Computed values

1. otherwise unpassivated Si(001)-(2×1), reaction SiH3* → SiH2* + H* (decomposition of an adsorbed fragment; the group's H moves to a surface Si atom that is three or more bonds from its site, and its Si atom bonds to a surface Si atom that is two bonds from its site) at the two atoms of one dimer (Si-SiH3 and Si-H), A = 2.36 nm² per surface cell: r2SCAN+rVV10 (remark: not checked against measurements; a bare dimer is flat rather than buckled in some state) ΔrE -0.71 eV, ΔE to the best-site product found -0.90 eV